Task: estimate the DFT-PBEsol result for Ba2MgIn3 (Cm) (+0.75% biaxial strain in the (001) plane).
Answer: average volume per atom 32 Å³ per atom

Q: What does DFT-PBEsol give for CaPdAlGe (R3m) (remark: without LO-TO splitting)?
A: The highest Γ-point phonon frequency is 328 1/cm.

Task: estimate the DFT-PBEsol result for inverse Heusler Mn2RuSn (remark: doubtful).
Answer: total magnetic moment per atom 0.5 μB/atom

Task: estimate the DFT-PBEsol result for BaPdSiGe2 (I4mm, #107).
Answer: softest optical mode frequency at q = 0 (negative if unstable) 110.5 1/cm, phonon-induced electrical resistivity parallel to the basal plane at 300 K 15.38 μΩ·cm, phonon contribution to the c-axis resistivity at 300 K 26.43 μΩ·cm, λe-ph 0.427 and 300 K electron mean free path 8.868 nm

Task: estimate the DFT (LDA) result for rock-salt CaSe (Fm-3m) (+1.5% uniaxial strain along [111]).
Answer: energy relative to the unstrained structure 1.241 meV/atom and uniaxial stress (tension positive) 1.124 GPa

Q: What does TPSS give for ordered ZnSe0.5Te0.5 (Pmn21, #31)?
A: The mh* (harmonic average over directions) is 0.428 m0.

Task: estimate the DFT-PBEsol result for FeAu (P4/nmm, #129).
Answer: softest optical mode frequency at q = 0 (negative if unstable) 87.76 1/cm

Task: estimate the PET-OMat-S (machine-learned potential) result for MnSnN2 (I-42d) (on the lattice of ZnSnN2) (remark: without LO-TO splitting).
Answer: highest Γ-point phonon frequency 605 1/cm